Simulation summary

Task: estimate the DFT (r2SCAN) result for tetragonal CoLaCa2Sr (space group P4/mmm, tetragonal).
Answer: main component Vzz of the EFG tensor at Co 3.47 ×10²¹ V/m², cobalt electric field gradient (EFG) asymmetry parameter 0.00, size of the Co NMR quadrupolar coupling CQ 35.2 MHz and highest Co NQR frequency 7.54 MHz

Q: What does r2SCAN+rVV10 give for tetragonal Eu2Cs3I2Br5 (space group I4/mmm, tetragonal)?
A: The magnitude of the Eu spin magnetic moment with spin-orbit coupling is 6.85 μ_B and the total spin moment M_spin with spin–orbit coupling (SOC) is 13.96 μB per formula unit.